Q: What does PBEsol give for PtKRbTe₂ in Imm2?
A: The shear modulus (Hill average) is 10.11 GPa, the Young's modulus (Hill average) is 26.68 GPa, the Poisson's ratio (Hill average) is 0.319, the longitudinal speed of sound in a polycrystal is 2.566 km/s and the transverse speed of sound in a polycrystal is 1.323 km/s.